crystal; space group; theory; bulk modulus [GPa]
TiTa5C6; C2/m; r2SCAN; 327
GdGaF6; R-3; r2SCAN; 11
Pa2Os6B; Fm-3m; r2SCAN+rVV10; 294
GaSb2Te2Cl4; P-1; r2SCAN+rVV10; 15